Within DFT-r2SCAN, Zr₀.₆₃Ta₀.₃₇ metallic glass (remark: a learned potential made the glass; some cells are partly ordered) is found to have a harmonic lattice specific heat CV at 100 K of 0.153 kJ/(kg K), a harmonic lattice specific heat CV at 150 K of 0.176 kJ/(kg K), a harmonic lattice specific heat CV at 200 K of 0.186 kJ/(kg K), a harmonic lattice specific heat CV at 250 K of 0.191 kJ/(kg K), a harmonic lattice specific heat CV at room temperature of 0.194 kJ/(kg K) and a harmonic lattice specific heat CV at 400 K of 0.197 kJ/(kg K).